Computed values

Within PBEsol, triclinic Ag1 Fe2 Se6 Sn1 (P-1, triclinic) is found to have a magnetization M of 0.0 μB/atom.
Within r2SCAN, Mn9Rh2Te9 (P-3) (remark: the magnetic order is undecided) is found to have a magnetization M of 1.1 μB/atom.
tetragonal Al4 Au2 Co3 (I4/mmm, tetragonal) was studied in r2SCAN, where its magnetization M equals 0.1 μB/atom.
trigonal Bi2 O6 Sn1 Tl2 (P-3, trigonal) was studied in r2SCAN+rVV10, where its magnetization M equals 0.0 μB/atom.
monoclinic As1 Bi3 O6 (P21/m, monoclinic) was studied in r2SCAN, where its magnetization M equals 0.0 μB/atom.
Within r2SCAN+rVV10, rhombohedral Cd1 Li1 Rh1 Sn1 (R-3m, rhombohedral) is found to have a magnetization M of 0.0 μB/atom.
Within r2SCAN, rhombohedral Ba2 Gd5 Sb3 Te4 (R-3m, rhombohedral) (remark: the magnetic order is undecided) is found to have a magnetization M of 0.0 μB/atom.
orthorhombic Be2 Si1 Ta3 (Cmcm, orthorhombic) was studied in r2SCAN, where its magnetization M equals 0.0 μB/atom.
Within r2SCAN+rVV10, orthorhombic Mg1 Mo2 O12 Ta2 Ti1 (Cmmm, orthorhombic) is found to have a magnetization M of 0.0 μB/atom.
Within r2SCAN+rVV10, monoclinic F1 Ge1 Li1 O2 (P21/m, monoclinic) is found to have a magnetization M of 0.0 μB/atom.
La5Ni3Ga2Si3IF (R3m) was studied in r2SCAN+rVV10 (remark: the magnetic order is undecided), where its magnetization M equals 0.0 μB/atom.
Within r2SCAN, rhombohedral Co3 Mn4 (R-3, rhombohedral) is found to have a magnetization M of 1.9 μB/atom.